{"compound": "RbAg3Te2", "space_group": "P-1, #2", "system": "Co_Ag defect (next to 7 Ag and 3 Te), 1/18 substitution", "method": "HISS", "calculated widest gap near the Fermi level [eV]": 1.365, "calculated gap between filled and empty levels [eV]": 1.365, "net spin moment of the cell [μB]": 2, "largest spin moment on one atom [μB]": 1.934}
{"compound": "Sc4Pd2CuIn", "space_group": "R-3m", "method": "HSEsol", "density of states within about 0.4 eV of the Fermi level [states/eV per atom]": 0.502}
{"compound": "NaSeAsS", "space_group": "Cc, #9", "system": "neutral S_Se defect, 32-atom supercell", "method": "HSE06 hybrid DFT", "calculated widest gap near the Fermi level [eV]": 1.797, "calculated gap between filled and empty levels [eV]": 1.797}
{"compound": "InPd4Sb3 (100) surface", "space_group": "Imm2, #44", "system": "slab thickness = 8.1 Å", "method": "HSE06 hybrid DFT", "remark": "doubtful: it includes the strain energy of another functional's geometry", "surface energy [J/m2]": 0.91}
{"compound": "KO3Br (11-20) surface", "space_group": "R3m, #160", "system": "slab thickness = 11.9 Å", "method": "HSE06@PBE", "calculated smallest direct gap [eV]": 5.478}
{"compound": "1T-tantalum disulphide", "system": "Cr_Ta defect, 1/9 substitution", "method": "BLYP+SOC", "density of states within about 0.4 eV of the Fermi level [states/eV per atom]": 0.455, "net spin moment of the cell [μB]": 2.286, "largest spin moment on one atom [μB]": 2.351, "largest orbital moment on one atom, in size [μB]": 0.004}
{"compound": "TiCoNiCu", "space_group": "Pmmm, #47", "method": "HSE06 hybrid DFT", "density of states within about 0.4 eV of the Fermi level [states/eV per atom]": 0.218}
{"compound": "Ca2Pd6Ga", "space_group": "C2/m", "system": "(001) surface, 5.9 Å film", "method": "MS-PBEl", "remark": "doubtful: it includes the strain energy of another functional's geometry", "surface energy [J/m2]": 0.90}
{"compound": "YMn2Ga2C", "space_group": "P4/mmm", "system": "neutral Y interstitial, 24-atom cell, from the pure elements", "method": "PET-OMat-S (machine-learned potential)", "formation energy [eV]": 7.29}
{"compound": "ordered Sr0.2Ca0.8O (010) surface", "space_group": "C2/m, #12", "system": "slab thickness = 3.4 Å", "method": "r2SCAN+D3(BJ)-ATM", "surface energy [J/m2]": 1.39}
{"compound": "LaScCu4", "space_group": "Cmmm, #65", "system": "Ni_Cu defect, 1/16 substitution", "method": "HSE06 hybrid DFT", "substitution energy [eV]": -0.25}
{"compound": "Rb12Zn6PTe11", "space_group": "P1, #1", "method": "r2SCAN meta-GGA", "calculated widest gap near the Fermi level [eV]": 1.657, "calculated gap between filled and empty levels [eV]": 0.764}
{"compound": "Nb5CrCN5", "space_group": "Pm, #6", "system": "Ta_Nb defect (site 2 of 5), 1/10 substitution", "method": "optB88-vdW", "remark": "not the ground state", "density of states within about 0.4 eV of the Fermi level [states/eV per atom]": 0.424, "spin polarisation near the Fermi level [%]": 5.60, "net spin moment of the cell [μB]": 5.882, "largest spin moment on one atom [μB]": 2.784}
{"compound": "Ba2ThCu2Se5 (010) surface", "space_group": "C2/m, #12", "system": "slab thickness = 4.2 Å", "method": "SevenNet-0 (machine-learned potential)", "surface energy [J/m2]": 0.39}
{"compound": "Ti4RuAg (110) surface", "space_group": "P4/mmm, #123", "system": "slab thickness = 4.2 Å", "method": "mBEEF", "work function [eV]": 4.06}
{"compound": "Zr3Ta2WC6", "space_group": "P1", "system": "B substituting for C (next to 2 Ta, 1 W and 3 Zr), 1 in 18", "method": "HSE06 hybrid DFT", "remark": "doubtful: the cell isn't fully relaxed", "density of states within about 0.4 eV of the Fermi level [states/eV per atom]": 0.244}
{"compound": "AgCu15Al4", "space_group": "P4/mmm, #123", "method": "r2SCAN meta-GGA", "density of states within about 0.4 eV of the Fermi level [states/eV per atom]": 0.300}
{"compound": "D022 vanadium trialuminide", "system": "Ru_Al defect (site 2 of 2), 1/27 substitution", "method": "MACE-MPA-0 (machine-learned potential)", "substitution energy [eV]": -0.45}
{"compound": "RbC3O3 (dirubidium rhodizonate)", "space_group": "C2/m, #12", "system": "neutral V_C defect (site 2 of 2), 28-atom supercell", "method": "DSH", "remark": "doubtful", "calculated widest gap near the Fermi level [eV]": 2.627}
{"compound": "LaCoNiAs2 (100) surface", "space_group": "I-4m2, #119", "system": "slab thickness = 8.1 Å", "method": "DFT (PBEsol)", "magnetic moment [μB/atom]": 0.10}
{"compound": "Cu2PSe4 (101) surface", "space_group": "I-42m, #121", "system": "slab thickness = 14.5 Å", "method": "HSE06 hybrid DFT", "density of states within about 0.2 eV of the Fermi level [states/eV per atom]": 0.631}
{"compound": "Zr3CoAl3Sn2 (10-10) surface", "space_group": "P-62m, #189", "system": "slab thickness = 18.1 Å", "method": "HSE06 hybrid DFT", "density of states within about 0.2 eV of the Fermi level [states/eV per atom]": 0.290, "spin polarisation near the Fermi level [%]": 9.98, "largest spin moment on one atom [μB]": 1.471}
{"compound": "HPN2", "space_group": "P212121", "system": "(100) surface, 7.0 Å film", "method": "DFT-LDA", "remark": "doubtful: it includes the strain energy of another functional's geometry", "surface energy [J/m2]": 2.18}
{"compound": "β-zinc pyrovanadate", "system": "Co_V defect, 16.7% Co doping", "method": "HSEsol", "remark": "doubtful", "calculated widest gap near the Fermi level [eV]": 1.097}
{"compound": "ordered Ba2Si0.5Ge0.5 (11-20) surface", "space_group": "R-3m, #166", "system": "slab thickness = 5.5 Å", "method": "r2SCAN meta-GGA", "surface energy [J/m2]": 0.44}
{"compound": "W2Mo3S4Se6", "space_group": "Cm, #8", "system": "neutral S_Se defect (site 6 of 6), 30-atom supercell", "method": "GFN1-xTB (tight binding)", "remark": "doubtful: it relaxed to a cell whose proportions differ from the given one's by over 8%", "calculated widest gap near the Fermi level [eV]": 1.177, "calculated gap between filled and empty levels [eV]": 1.177}
{"compound": "Ta3Mo4 (10-11) surface", "space_group": "R-3m, #166", "system": "slab thickness = 11.4 Å", "method": "r2SCAN+SOC", "density of states within about 0.2 eV of the Fermi level [states/eV per atom]": 0.722}
{"compound": "ScPdSi", "space_group": "P31m, #157", "method": "r2SCAN+SOC", "density of states within about 0.4 eV of the Fermi level [states/eV per atom]": 0.493}
{"compound": "Ti2WNi (110) surface", "space_group": "P4/mmm, #123", "system": "slab thickness = 8.8 Å", "method": "DFT-LDA", "remark": "doubtful: it includes the strain energy of another functional's geometry", "surface energy [J/m2]": 2.73}
{"compound": "MgZnGa4O8", "space_group": "C2/m", "system": "neutral Ga vacancy (4-fold site), 28-atom cell", "method": "r2SCAN+rVV10", "net spin moment of the cell [μB]": 3, "largest spin moment on one atom [μB]": 0.612}
{"compound": "Pd6AgSb", "space_group": "P4/mmm, #123", "system": "neutral Sb_Ag defect, 32-atom supercell", "method": "DFT (PBEsol)", "density of states within about 0.4 eV of the Fermi level [states/eV per atom]": 0.681}
{"compound": "In3Al2P4As (010) surface", "space_group": "Imm2, #44", "system": "slab thickness = 8.1 Å", "method": "r2SCAN meta-GGA", "electron affinity [eV]": 4.09}